First-principles data

Ag2CdZrS4 (I-42m, tetragonal) by DFT-PBEsol -> ΔE_f -0.69 eV/atom
Nb2SbAu9 (P-3m1, trigonal) by DFT-PBEsol (remark: doubtful: a missing or small moment may come from starting with too little spin, or none) -> ΔE_f 0.13 eV/atom
KNa4CuO2Se (P4/mmm, tetragonal) by MACE-MPA-0 (machine-learned potential) -> ΔE_f -1.17 eV/atom
InGa5As5Sb (P3m1, trigonal) by DFT-HSE06 -> ΔE_f -0.37 eV/atom